Co–CH₃N(CH₃)CH₂CHN(CH₃)CH₃ bond cleavage in Co(CH₃N(CH₃)CH₂CHN(CH₃)CH₃)Cl₂*, yielding CoCl₂* and CH₃N(CH₃)CH₂CHN(CH₃)CH₃*, on Co(0001)
functional: r2SCAN+rVV10//rev-vdW-DF2
remark: this method puts whole depositions too far uphill
reaction energy with each species adsorbed separately: -0.49 eV